Simulation summary

Crystal & Space group & System & Theory & Remark & Result \\
\hline
niobium rhodium phosphide (NbRhP) & Pnma & (100) surface, Nb-terminated, with Rh beneath & r²SCAN & - & outer atoms move out from slab middle (Nb) -0.42 Å \\
α-Al2O3 & R-3c & Zn_Al-Zn_Al pair & HSE06 & shallow levels aren't counted & highest stable charge 2 e; lowest stable charge -2 e \\